Calculated properties

1. Ba4 Bi2 O12 Ta1 Y1 [P2/m, no. 10], gap: G0W0: G0W0@r²SCAN calculated G0W0 direct quasiparticle gap 3.01 eV
2. C2 Mg1 [P4₂/mnm, no. 136]: hybrid DFT (HSE06) V/N 13 Å³ per atom
3. In2 Li1 [Immm, no. 71]: DFT (r2SCAN) ρ_calc 5.86 g/cm3, E_hull (compound itself excluded from the hull) 48 meV atom⁻¹, cohesion energy 2.35 eV/atom, electronic density of states at the Fermi level N(EF) 0.30 per eV per atom
4. Au3 Ba1 Bi4 La1 Th1 [Cc, no. 9], temperature: 300, bands: hse06, carriers: holes, doping: 19: strained cells' levels (r²SCAN, without spin-orbit coupling) hole deformation potential Ξh 0.7 eV
5. K4 O5 Te1 [I4, no. 79]: DFT (r2SCAN) calculated energy gap 2.3 eV
6. Ga1 Li1 Pd2 (112) [P4/mmm, no. 123]: DFT (r2SCAN) surface energy per unit area 1.4 J m⁻²
7. Fe1 Te1 Zr1 [F4̄3m, no. 216]: DFT-PBEsol bulk modulus B 153 GPa
8. C40 MoSi₂ (0001): DFT (r2SCAN) surface energy per unit area 2.1 J m⁻²